First-principles data

crystal & case & functional & remark & result \\
\hline
gas-phase reaction SiEt → Si + Et & - & ωB97M-V//PBE0-D3(BJ) & - & bond dissociation enthalpy (BDE) at 298 K 279.1 kJ/mol; reaction free energy at 298 K and 1 bar 239 kJ/mol; reaction free energy at 500 K and 1 bar 212 kJ/mol; reaction free energy at 700 K and 1 bar 185 kJ/mol \\
a-Al$_2$O$_3$ (7.2 OH/nm²) & reaction O-H* + MoCp2H2 → O-MoH2(C5H5)* + CpH (MoCp2H2 = bis(cyclopentadienyl)dihydridomolybdenum), A = 1.11 nm² per cell & optB88-vdW//r²SCAN+rVV10 & not checked against measurements; one patch of a glass that a learned potential made; the slab has a lower form & energy of the adsorbed products relative to the separated reactants -0.41 eV; energy of the separated products relative to the separated reactants 0.38 eV; desorption energy E$_{des}$ of the gas-phase product 0.78 eV \\